Simulation summary

compound  case  method  remark  result
Si0.5Ge0.5(100)-(2×1) with one Cl per dimer atom  etch step (*Si)2GeCl2 + HCl(g) → (*Si)GeCl3 + *SiH (HCl breaking the Ge-Si back bond; once the site has reacted with 1 Cl2), reactant-state bonds at one Ge centre: r(Ge–Cl) = 2.14/2.24 Å, r(Ge–Si) = 2.37/2.46 Å, cell area = 1.22 nm²  r2SCAN+rVV10  includes the strain of a crowded layer; one random arrangement of the alloy  germanium-chlorine distance in the transition-state geometry, for the bond that forms 2.54 Å; silicon-hydrogen distance in the transition-state geometry, for the bond that forms 2.77 Å; chlorine-hydrogen distance in the transition-state geometry, for the bond that breaks 1.31 Å; germanium-silicon distance in the transition-state geometry, for the bond that breaks 3.91 Å; lower bound on ν‡, the imaginary frequency at the saddle point 294 cm^-1
H-terminated Ge(100)-(2×1), one H per surface dimer atom  reaction Ge-H* + GeCl4 → Ge-Cl* + GeHCl3, slab cell with a surface area of 1.28 nm²  r2SCAN+rVV10  -  Ge–Cl separation at the saddle point for the bond that forms 2.77 Å; Ge–H separation at the saddle point for the bond that forms 1.60 Å; Ge–H separation at the saddle point for the bond that breaks 1.86 Å; lower bound on the magnitude of the imaginary vibrational frequency at the transition state 124 cm^-1